First-principles data

cyclo[C(CHCH2)CHCHCHCH](ads) + O(ads) → cyclo[C(CHCH)CHCHCHCH](ads) + OH(ads) on Mo(110); r2SCAN+rVV10//rev-vdW-DF2 (remark: the same calculation in rev-vdW-DF2 missed its lab check); activation barrier with respect to the separately adsorbed reactants: 1.39 eV
H* + Mo(OH)Cl4* → H2O* + MoCl4* on Si-terminated tetragonal MoSi2(112); rev-vdW-DF2 (remark: this method missed its lab check; the surface itself rearranges; the saddle is only one stage's, and another may be higher; DFT didn't follow the whole path); activation barrier with respect to the separately adsorbed reactants: 1.62 eV
the reaction CH3C(O)2CHC(CH3)O* + O* → CH3C(O)2CHC(CH2)O* + OH* on Rh(211); optB88-vdW//rev-vdW-DF2 (remark: the same calculation in rev-vdW-DF2 missed its lab check); activation barrier with respect to the separately adsorbed reactants: 0.98 eV
reaction W((CH3)3CN)* + O* → W(CH3C(CH2)(CH3)N)* + OH* on W(110); r2SCAN+rVV10//rev-vdW-DF2 (remark: the same calculation in rev-vdW-DF2 missed its lab check; a bond is so stretched that an adsorbate may be little more than its pieces; a ligand is bound by another atom than usual; the barrier may be far too high, as the path may not begin at the reactant's lowest pose); activation barrier with respect to the separately adsorbed reactants: 2.21 eV
conversion of NH3* + I* to NH2* + HI* on the Si-terminated (011) slab of RhSi in the MnP structure (unit cell with b < a < c); RPBE//rev-vdW-DF2; activation barrier with respect to the separately adsorbed reactants: 1.22 eV
the reaction CH3CH(CH3)N* + O* → CH3C(CH3)N* + OH* on Ni(111); optB88-vdW//rev-vdW-DF2 (remark: the same calculation in rev-vdW-DF2 missed its lab check); activation barrier with respect to the separately adsorbed reactants: 1.29 eV
the reaction CH3C(O)CC(CH3)O* + O* → CH3C(O)CC(CH2)O* + OH* on Ir(211); RPBE//rev-vdW-DF2; activation barrier with respect to the separately adsorbed reactants: 1.92 eV
CH3CHC(O)CHCCHCHCH* + O* -> CH3CHC(O)CHCCHCHC* + OH* on Ru (0001); optB88-vdW//rev-vdW-DF2 (remark: the same calculation in rev-vdW-DF2 missed its lab check); activation barrier with respect to the separately adsorbed reactants: 1.52 eV
TiI4* + SiCl3* → TiI3* + SiCl3I* on C54-TiSi2(111) (Si termination); optB88-vdW//rev-vdW-DF2 (remark: the same calculation in rev-vdW-DF2 missed its lab check; close to its periodic image, so may depend on the cell's size; only an estimate, as no saddle converged; further bonds break past the saddle); activation barrier with respect to the separately adsorbed reactants: 0.65 eV
surface step CoCl2* + H* → CoCl* + HCl* on the Co/Si-terminated (110) face of CoSi2; r2SCAN+rVV10//rev-vdW-DF2 (remark: the same calculation in rev-vdW-DF2 missed its lab check); activation barrier with respect to the separately adsorbed reactants: 1.67 eV
adsorbed SiH4 + adsorbed I → adsorbed SiH3 + adsorbed HI on Si-terminated NbSi2(10-12); RPBE//rev-vdW-DF2 (remark: a lower path, on which other bonds change too, may exist); activation barrier with respect to the separately adsorbed reactants: 1.56 eV
reaction NH2* + NH* → NH3* + N* on N-terminated ε-TaN(10-11); RPBE//rev-vdW-DF2; activation barrier with respect to the separately adsorbed reactants: 1.41 eV